{"formula": "the aqueous cleavage of the Si-Sn bond of SiH2(OH)-SnH3 (a cluster model of SiGeSn) by HF2⁻", "case": "3 further explicit waters, etchant at 1 mol/L, associative path", "xc": "r2SCAN-D4/SMD//B3LYP-D4", "remark": "this method missed its lab check; the change with temperature is unreliable; rough, as its top isn't a saddle", "log10 of the Eyring rate per bond in s⁻¹ (80 °C, 1 mol/L of etchant)": 4.6}